Simulation summary

| Formula | Symmetry | Method | Formation energy [eV/atom] |
|---|---|---|---|
| BeAl2Se4 | #82 | r2SCAN+rVV10 | -0.99 |
| WC-type technetium carbide | - | r2SCAN | 0.06 |